Calculated properties

Task: estimate the ωB97M-V/C-PCM//B3LYP-D4 result for Si-H scission by OH⁻ (aq., SiH(GeH3)2-H cluster for SiGe) (3 further explicit waters, etchant at 1 mol/L, associative path) (remark: this method missed its lab check; in ωB97M-V/SMD it lies below a neighboring minimum, so is no barrier from that side).
Answer: free energy of the third activated complex (H transfer) relative to the sum of the individual reactant free energies at 25 °C 57.3 kJ mol⁻¹

Q: What does PBEsol ΔSCF on r²SCAN+rVV10 geometries give for a Hf atom (in Cl3HHfLaO2; bonded to O and 3 Cl, and to O of the surface) of the adsorbed product of the step La-O-H* + HfCl4 → La-O-HfCl3* + HCl (earlier: LaCp3 binds at O-H and loses Cp as CpH, then H2O replaces the grafted group's Cp with OH, releasing CpH (twice)) on low-cristobalite SiO2 (101) facet terminated by single silanols at 4.9/nm² (coverage 0.61 per nm²) (remark: not checked against measurements; the product may have lower forms; less sure, as electrons probably drifted into a level that the hole pulls down; less sure for a transition metal in a compound)?
A: The Hf 4f7/2 XPS peak shift in binding energy, referenced to Hf with 4 bonded Cl neighbours in HfCl4 vapour is -1.81 eV.